pristine W(110) compared with an amorphous Si3N4 surface carrying 4.3 NH2 and 4.3 NH groups per nm², initial uptake of HfCl4 after the inhibitor N,N-dimethylaniline (100 Pa; a layer with a one-molecule gap in each cell wherever it stays), precursor at 10 Pa
functional: transition-state theory on r2SCAN+rVV10 (no better than guessing on published processes)
remark: this method missed its lab check on sticking probabilities; first steps on ideal surfaces, not a film's selectivity; one patch of a glass that a learned potential made; the slab has a lower form; this approach missed its lab check on selectivity; uptake on Si3N4 may be too high; uptake on W(110) may be too high
log10 of the W(110)/Si3N4 uptake rate ratio at 150 °C: 0.0
log10 of the W(110)/Si3N4 uptake rate ratio at 250 °C: 0.0
log10 of the W(110)/Si3N4 uptake rate ratio at 350 °C: 0.0